First-principles data

We ran r²SCAN+rVV10 on the etch step (*O)SiF3 + HCl(g) → *OH + SiClF3(g) (HCl breaking the last Si-O back bond; once the site has reacted with 2 HF) on a-SiO$_2$ with 4.1 F atoms/nm² (at the Si that starts bonded to F at 1.56, F at 1.57, F at 1.57 and O at 1.60 Å, whose 1.60 Å bond breaks, 1.45 nm² cell) (remark: one edge is a state of the slab's back; one patch of a glass that a learned potential made; one site of one small amorphous model; the surface is metastable, as it has a lower form) and found that its highest occupied level of the slab (before the step, relative to vacuum) is -8.70 eV, its lowest unoccupied level of the slab (before the step, relative to vacuum) is -2.14 eV and its highest occupied level of the slab (after the step, with any gaseous product gone, relative to vacuum) is -8.49 eV.